Computed values

DFT (r2SCAN) run on non-crystalline InGaZnO4, 13 O atoms (those within 4 Å of the defect) at an O vacancy (charge +2; the missing O was bonded to 1 In, 1 Ga and 1 Zn; nearest metals In at 2.1 Å, Zn at 2.2 Å, Ga at 2.4 Å, Zn at 2.9 Å and Zn at 3.0 Å) (remark: not checked against measurements; a learned potential made the glass; without the cell's charged background, about 0.2 eV higher per unit of positive charge) finished: mean initial-state ΔE_B(O 1s) relative to the same atoms with no defect = 0.02 eV